Simulation summary

| Compound | System | Method | Remark | Result |
|---|---|---|---|---|
| a-HfO2 (6.7 OH/nm²) | reaction O-H* + HfCl4 → O-HfCl3* + HCl at a full inhibitor layer of ethanol (bound by EtOH + OH* → C2H5O* + H2O; 5.9 per nm²), less one molecule per cell,, surface cell area 1.19 nm², p = 10 Pa | transition-state theory on HSE06-D3(BJ)//r2SCAN+rVV10 | not checked against measurements; one patch of a glass that a learned potential made; with estimated vibrations | log10 of the rate constant from the adsorbed state in s⁻¹ at 250 °C 2.1 |
| V_O defect in the interface region of Al2O3 on GaN(0001) | 0.8 Å into the amorphous Al2O3 from interface 1, the Ga face, (0001), of GaN against Al2O3, total charge 0, reaction: the O vacancy + H2 → 2 H on its cations | r2SCAN | one path at one site in one model; not checked against measurements | barrier for the forward reaction 1.25 eV; reverse barrier 2.16 eV; energy change of the reaction (products minus reactants) -0.91 eV |
| wurtzite-type AlN with zinc substituted on 8.33% and zirconium on 8.33% of the cation sites | film orientation (0001), 0% biaxial strain, Al40Zn4Zr4N48 simulation cell, one quasi-random structure | r2SCAN | not checked against measurements | ε11^S (static, ⊥ c) 8.87; ε33^S (static) 11.76 |
| clean (110) surface of molybdenum | surface Mo atom (bonded to 10 Mo, and to O of the adsorbate; 0.1 Å above the adsorbate-free surface's top heavy atom; one of 6 alike) beside intact adsorbed RuO4, adsorbate coverage of 0.89 per nm² | RPBE ΔSCF on r2SCAN+rVV10 geometries | its lab check passed, but had no case like this; partly dissociated, with a bond stretched by over 18%; at best metastable, as a reacted form is lower | Mo 3d5/2 core-electron binding energy (CEBE) from EF on a scale anchored to one measured line 227.86 eV; Mo 3d5/2 chemical shift referenced to the substrate's own Mo 3d5/2 line -0.04 eV |
| Si(100)-(2×1), with one H on each dimer atom, carrying the product of Si-H* + MoCl5 → Si-MoCl4* + HCl | H2 adsorbed, 1.18 nm² supercell | transition-state theory on rev-vdW-DF2//r2SCAN+rVV10 | not checked against measurements | log10 of the rate coefficient for molecular desorption in s⁻¹ at 150 °C 12.4; log10 of the rate coefficient for molecular desorption in s⁻¹ at 250 °C 12.3; log10 of the rate coefficient for molecular desorption in s⁻¹ at 350 °C 12.2; log10 of the rate coefficient for molecular desorption in s⁻¹ at 450 °C 12.1 |
| amorphous InGaZnO4 (cooled at 270 K/ps) | O atom (bonded to 2 Ga and 1 Zn; 2.58 Å from the defect) at an O vacancy holding one H (charge -1; as H on metal; the missing O was bonded to 2 In and 1 Ga; nearest metals Ga at 1.6 Å, In at 2.1 Å, In at 2.7 Å, Ga at 3.5 Å and Ga at 3.6 Å) | r2SCAN | such values missed their lab check; a learned potential made the glass; it may ionize in a larger cell; metals trap two of the electrons, and in HSE06 such forms are almost never as stable as charge +1 | electric quadrupole coupling constant C_Q of the O-17 nucleus 5.54 MHz; EFG tensor asymmetry 0.68 |
| a 4-atom Rh cluster on α-cristobalite SiO2(101) with 4.9 F per nm² | - | r2SCAN+rVV10 | this method missed its lab check; reactions weren't searched for, so a lower one may exist | ΔE (surface-bond-breaking vs lowest-energy intact configuration) -0.47 eV |
| one Ga adatom on free-standing monolayer 1H-MoS2 with a 21.8° pentagon-heptagon tilt boundary containing S-S bonds | relaxed adsorbed position, 120 atoms per periodic cell of the sheet | HSE06+rVV10 on r2SCAN+rVV10 geometries | the cell has a second, opposite boundary; the spin state depends on the k-mesh | highest occupied level relative to vacuum on the atom side -5.61 eV; E_LUMO − E_vac (atom side) -5.22 eV |
| In⁺ + Br⁻ ion-pair channel in gas-phase electron–InBr collisions | - | ωB97M-V//ωB97X-D3(BJ) | not checked against measurements | thermodynamic energy threshold E_thr at 0 K 6.31 eV |
| the gas-phase dissociation TaCl4(NH2) → TaCl3(NH2) + Cl | - | ωB97M-V//ωB97X-D3(BJ) | not checked against measurements | D_0 3.84 eV |
| one W atom on free-standing monolayer 1H-WSe2 with two Se vacancies, one in each face and as close as they can be | - | r2SCAN+rVV10 | this method missed its lab check | binding energy at the most stable site, relative to the free atom (positive = bound) 5.01 eV; transition-state energy for penetration relative to the free atom -3.16 eV; E_f at the lowest-energy site (μ_W = bulk W) 3.35 eV; E_f of the penetration transition state (μ_W = bulk W) 5.20 eV; ΔE at the most stable site, relative to an adatom on the defect-free sheet -3.83 eV; ΔETS for passing through the sheet (ref. adatom on pristine sheet) -1.98 eV |
| otherwise clean Si0.5Ge0.5(001)-(2×1) strained to the Si lattice constant (−2.0%) | reaction PH2* → PH* + H* (decomposition of an adsorbed fragment; the group's H moves to a surface Si atom that is two bonds from its site, and its P atom bonds to a surface Ge atom that is two bonds from its site) at the two atoms of one dimer (Si-PH2 and Si-H), 2.36 nm² surface cell | RPBE//r2SCAN+rVV10 | not checked against measurements; a state with two lone dangling bonds may have a lower, spin-polarized form; one random arrangement of the alloy; the reference surface relaxed to a lower form | reaction energy ΔE 0.54 eV |